Calculated properties

1. rock-salt LaP [Fm-3m], (001)-plane biaxial strain: -3%: PBEsol E(ε) − E(0) 33.72 meV/atom, average in-plane stress (σ_xx + σ_yy)/2 (tensile > 0) -7.182 GPa
2. Ge2Si [C2/m], (010)-plane biaxial strain: +1%: Tersoff (force field) E(ε) − E(0) 2.465 meV/atom, average in-plane stress (σ_xx + σ_yy)/2 (tensile > 0) 1.781 GPa
3. Pd6SiGe2 [P3], (0001)-plane biaxial strain: +1.6%: PBE (remark: doubtful) E(ε) − E(0) 1.706 meV/atom
4. rock-salt TiN [Fm-3m], -1.5% biaxial strain in the (001) plane: PET-OMat-S (machine-learned potential) E(ε) − E(0) 8.383 meV/atom, average in-plane stress (σ_xx + σ_yy)/2 (tensile > 0) -9.726 GPa
5. Si5C3 [Cm], +1.5% shear strain between [001] and [010]: non-SCC DFTB (tight binding) E(ε) − E(0) 1.092 meV/atom, tangential stress 0.790 GPa
6. Ge2BiSb3Te8 [Pm], shear strain of +4.5% between the [100] and [010] directions: MACE-MPA-0 (machine-learned potential) E(ε) − E(0) 2.739 meV/atom, tangential stress 0.622 GPa
7. ZrVSe4 [Pc], (001)-plane biaxial strain: -0.8%: SevenNet-l3i5 (machine-learned potential) (remark: doubtful: it relaxed to a cell whose proportions differ from the given one's by over 8%) E(ε) − E(0) 0.860 meV/atom, average in-plane stress (σ_xx + σ_yy)/2 (tensile > 0) -0.794 GPa
8. Fe4Ni [Fmmm], (001)-plane biaxial strain: +2%: PET-OMat-S (machine-learned potential) E(ε) − E(0) 7.544 meV/atom, average in-plane stress (σ_xx + σ_yy)/2 (tensile > 0) 5.087 GPa
9. Na3LiNb4O12 [C2], +1.5% biaxial strain in the (001) plane: r2SCAN E(ε) − E(0) 4.841 meV/atom, average in-plane stress (σ_xx + σ_yy)/2 (tensile > 0) 3.742 GPa
10. matlockite-type SrFBr, uniaxial strain ε = -3% along [110]: r2SCAN E(ε) − E(0) 3.519 meV/atom, σ (uniaxial, tension positive) -1.610 GPa
11. BaSnP2O8 [C2/m], +0.8% uniaxial strain along [001]: LDA (remark: doubtful: it includes the strain energy of another functional's geometry) E(ε) − E(0) 0.798 meV/atom
12. perovskite KZnF3 [Pm-3m], uniaxial strain ε = -2.25% along [001]: r2SCAN E(ε) − E(0) 2.971 meV/atom, σ (uniaxial, tension positive) -3.112 GPa
13. BeZnSe2 [P3m1], shear strain of +4.5% between the [0001] and [11-20] directions: revPBE (remark: doubtful: the cell isn't fully relaxed) E(ε) − E(0) 3.949 meV/atom, tangential stress 1.207 GPa
14. ordered Cd0.5Zn0.5In2O4 [F-43m], uniaxial strain ε = +1.5% along [001]: MACE-MPA-0 (machine-learned potential) E(ε) − E(0) 0.974 meV/atom, σ (uniaxial, tension positive) 1.515 GPa
15. ThB12 [Fm-3m], +1.2% biaxial strain in the (111) plane: CHGNet 0.3.0 (machine-learned potential) E(ε) − E(0) 1.694 meV/atom, average in-plane stress (σ_xx + σ_yy)/2 (tensile > 0) 3.231 GPa
16. Sb2Te3, sheet, -2% biaxial strain in its plane: PET-OMat-S (machine-learned potential) E(ε) − E(0) 5.434 meV/atom, mean normal membrane stress (tension positive) -1.344 N/m
17. Al2PAs [R3m], -2% biaxial strain in the (0001) plane: SevenNet-l3i5 (machine-learned potential) E(ε) − E(0) 9.314 meV/atom, average in-plane stress (σ_xx + σ_yy)/2 (tensile > 0) -3.494 GPa
18. TiO2 [P3121], uniaxial strain ε = +1% along [0001]: WC E(ε) − E(0) 0.260 meV/atom, σ (uniaxial, tension positive) 0.507 GPa
19. ordered AlSb0.25P0.75 [P-43m], uniaxial [001] strain of +2%, laterally clamped: MACE-MPA-0+D3(BJ) (machine-learned potential) E(ε) − E(0) 3.373 meV/atom, σ (uniaxial, tension positive) 2.459 GPa
20. Si2GeSn [P-4m2], +1% biaxial strain in the (001) plane: PET-MAD-S 1.6 (machine-learned potential) E(ε) − E(0) 1.548 meV/atom, average in-plane stress (σ_xx + σ_yy)/2 (tensile > 0) 1.007 GPa
21. α-NaAlO2 [R-3m], +1% uniaxial strain along [1-100]: PBE+D3 E(ε) − E(0) 0.877 meV/atom, σ (uniaxial, tension positive) 2.946 GPa
22. Hf3ZrS8 [C2/m], +3% biaxial strain in the (100) plane, other dimensions held: PBE+D3(BJ) (remark: doubtful) E(ε) − E(0) 19.19 meV/atom
23. CdZn2Te3 [C2221], (100)-plane biaxial strain: +2.25%: bond-order (force field) E(ε) − E(0) 5.306 meV/atom, average in-plane stress (σ_xx + σ_yy)/2 (tensile > 0) 1.262 GPa
24. gamma-GaSe [R3m], +1.5% biaxial (0001) strain at constant perpendicular cell length: MACE-MPA-0+D3(BJ) (machine-learned potential) E(ε) − E(0) 3.853 meV/atom, average in-plane stress (σ_xx + σ_yy)/2 (tensile > 0) 1.608 GPa
25. SnGeSeTe [Pm], -0.8% uniaxial strain along [010]: rev-vdW-DF2 E(ε) − E(0) 0.278 meV/atom, σ (uniaxial, tension positive) -0.367 GPa
26. HfOsSi [P-62m], +2.4% uniaxial strain along [11-20]: PET-OMAD-S (machine-learned potential) E(ε) − E(0) 7.229 meV/atom, σ (uniaxial, tension positive) 6.341 GPa
27. Ga3Al2As4Sb [R3m], +1.6% biaxial strain in the (0001) plane, other dimensions held: GFN1-xTB (tight binding) E(ε) − E(0) 5.177 meV/atom, average in-plane stress (σ_xx + σ_yy)/2 (tensile > 0) 2.080 GPa
28. GeBi4Te7 [P-3m1], shear strain of +6.75% between the [11-20] and [1-100] directions: GFN1-xTB (tight binding) E(ε) − E(0) 11.07 meV/atom, tangential stress 1.704 GPa
29. ZrN [P63/mmc], uniaxial strain ε = +0.5% along [0001]: SevenNet-l3i5 (machine-learned potential) E(ε) − E(0) 0.366 meV/atom, σ (uniaxial, tension positive) 1.921 GPa
30. In2GaAl3N6 [P31m], uniaxial strain ε = -1.2% along [0001]: MACE-MPA-0+D3(BJ) (machine-learned potential) E(ε) − E(0) 1.754 meV/atom, σ (uniaxial, tension positive) -3.808 GPa
31. InGa2Sb3 [I-4m2], (100)-plane biaxial strain: +2.4%: PET-OMAD-S+D3(BJ) (machine-learned potential) E(ε) − E(0) 9.867 meV/atom, average in-plane stress (σ_xx + σ_yy)/2 (tensile > 0) 2.185 GPa
32. TiNbVN3 [Imm2], uniaxial strain ε = -1.5% along [100]: SevenNet-l3i5 (machine-learned potential) E(ε) − E(0) 1.943 meV/atom, σ (uniaxial, tension positive) -4.243 GPa